Calculated properties

Q: What does DFT-r2SCAN give for Rb4B9Se9 in P-1?
A: The electron effective mass at 18° from [110] is 0.97 m₀, the electron effective mass at 6° from [101] is 1.2 m₀ and the conduction-band effective mass along the [1−1−1] axis is 2.4 m₀.

Task: estimate the r²SCAN+rVV10 result for RaPb5S6 in C2/m.
Answer: electron effective mass along a direction 15° from [001] 0.20 m₀, effective mass of electrons along the crystallographic b axis 0.28 m₀ and electron effective mass at 15° from the normal to the bc plane 0.35 m₀

Task: estimate the r²SCAN+rVV10 result for Ba4BiAsO in Cmcm.
Answer: effective electron mass in the a direction 0.20 m₀, conduction-band effective mass along c 0.20 m₀ and effective mass of electrons along the crystallographic b axis 0.89 m₀

Task: estimate the r²SCAN+rVV10 result for C4H11NO3S in P21/c.
Answer: effective mass of electrons along the crystallographic b axis 1.7 m₀, electron effective mass at 18° from [10−1] 1.9 m₀ and electron effective mass at 9° from [101] 2.1 m₀

Q: What does DFT-r2SCAN give for YAl2CmO6 in Imm2?
A: The effective mass of electrons along the crystallographic b axis is 2.5 m₀, the effective electron mass in the a direction is 4.8 m₀ and the conduction-band effective mass along c is 8.4 m₀.

Q: What does r²SCAN+U give for Na2CdMnCl6 in R3?
A: The electron effective mass in the ab plane is 0.56 m₀ and the conduction-band effective mass along c is 0.46 m₀.

Q: What does r²SCAN+rVV10 give for K3Ce2YSe6 in C2/m?
A: The electron effective mass m_e* at 4° from a is 8.4 m₀, the effective mass of electrons along the crystallographic b axis is 8.9 m₀ and the electron effective mass m_e* at 4° from the (001) normal is 13 m₀.

Q: What does r²SCAN+rVV10 give for Rb2KAu3Sb2 in R-3m?
A: The electron effective mass in the ab plane is 0.21 m₀ and the conduction-band effective mass along c is 3.0 m₀.

Task: estimate the r²SCAN+rVV10 result for SrCaCdAsP in Cmc2_1.
Answer: effective electron mass in the a direction 0.18 m₀, conduction-band effective mass along c 0.81 m₀ and effective mass of electrons along the crystallographic b axis 1.1 m₀

Task: estimate the DFT-r2SCAN result for Rb2Pb(SeO3)2 in R-3m.
Answer: electron effective mass in the ab plane 0.40 m₀ and conduction-band effective mass along c 0.71 m₀

Task: estimate the r²SCAN+U result for SrFeIrO6 in P312.
Answer: electron effective mass in the ab plane 3.3 m₀ and conduction-band effective mass along c 35 m₀

Task: estimate the r²SCAN+rVV10 result for K2RaBr6 in P-1.
Answer: electron effective mass at 19° from [1−10] 2.3 m₀, electron effective mass at 12° from [110] 14 m₀ and electron effective mass m_e* at 5° from the (001) normal 44 m₀

Q: What does r²SCAN+U give for MgCrSF5 in P-1?
A: The electron effective mass at 9° from [011] is 0.82 m₀, the electron effective mass at 24° from [101] is 3.0 m₀ and the electron effective mass at 19° from [110] is 8.1 m₀.

Q: What does r²SCAN+U give for NaCo2As3O10 in P-1?
A: The electron effective mass at 13° from the normal to the bc plane is 0.42 m₀ and the effective mass of electrons in the plane perpendicular to that direction is 0.45 m₀.

Q: What does DFT-r2SCAN give for MgTaF6 in P-1?
A: The electron effective mass at 26° from [10−1] is 18 m₀ and the electron effective mass at 7° from [1−10] is 41 m₀.

Q: What does DFT-r2SCAN give for SrTmSi4N7 in P63mc?
A: The electron effective mass in the ab plane is 0.45 m₀ and the conduction-band effective mass along c is 0.64 m₀.

Q: What does DFT-r2SCAN give for AlRhNpO6 in P42nm?
A: The electron effective mass in the ab plane is 4.8 m₀ and the conduction-band effective mass along c is 5.0 m₀.

Q: What does DFT-r2SCAN give for Rb2TlPuO6 in I4/mmm?
A: The electron effective mass in the ab plane is 7.8 m₀ and the conduction-band effective mass along c is 0.75 m₀.

Task: estimate the r²SCAN+rVV10 result for CsAgB2Cl8 in P-3.
Answer: electron effective mass in the ab plane 1.2 m₀ and conduction-band effective mass along c 0.94 m₀

Q: What does r²SCAN+rVV10 give for NaLiTlBr3 in P2_1/m?
A: The effective mass of electrons along the crystallographic b axis is 0.44 m₀, the electron effective mass at 2° from [101] is 0.50 m₀ and the electron effective mass at 7° from [10−1] is 2.1 m₀.

Q: What does r²SCAN+U give for Co2ScSbO6 in R3?
A: The electron effective mass in the ab plane is 0.47 m₀ and the conduction-band effective mass along c is 0.76 m₀.

Q: What does r²SCAN+U give for Li2TiVO4 in P2/m?
A: The effective mass of electrons along the crystallographic b axis is 0.79 m₀, the electron effective mass at 2° from the normal to the bc plane is 2.5 m₀ and the electron effective mass along a direction 2° from [001] is 6.3 m₀.

Task: estimate the DFT-r2SCAN result for magnesium sulfide in R3m.
Answer: electron effective mass in the ab plane 0.29 m₀ and conduction-band effective mass along c 0.28 m₀

Task: estimate the r²SCAN+rVV10 result for KCaAsO4·8H2O in Amm2.
Answer: conduction-band effective mass along c 0.55 m₀, effective mass of electrons along the crystallographic b axis 0.55 m₀ and effective electron mass in the a direction 0.57 m₀